{"formula": "Al2PbS4", "sg": "Cccm", "case": "under biaxial strain of +2% in the (001) plane", "xc": "r2SCAN", "harmonic mean of the directional hole effective masses [m₀]": 0.801}
{"formula": "GaSr6N5", "sg": "P6_3/mcm", "xc": "PBEsol", "remark": "doubtful: the gap is so narrow that the bands may be inverted", "harmonic mean of the directional hole effective masses [m₀]": 1.980}
{"formula": "rock-salt SrO", "sg": "Fm-3m", "xc": "LDA", "harmonic mean of the directional hole effective masses [m₀]": 0.823}
{"formula": "In2O3", "sg": "C2/m", "xc": "r2SCAN", "remark": "doubtful", "harmonic mean of the directional hole effective masses [m₀]": 3.673}